optB86b-vdW predicts that a bilayer of α-In2Se3 (fourfold side down) on α-In2Se3 (fourfold side up) midway between AcBbA BcCaB and AcBbA CaAbC stacking (biaxial strain ε = +4%, site order: bottom to top, uppercase = anion) (remark: not checked against measurements; sensitive to the choice of valence shells) has an interlayer sliding energy measured from the AcBbA BcCaB registry of 28.28 meV per unit cell and an interlayer distance between facing atomic planes of 3.100 Å.